Task: estimate the PBEsol result for orthorhombic PbMg3SSe3 [Pmm2].
Answer: static permittivity 9.5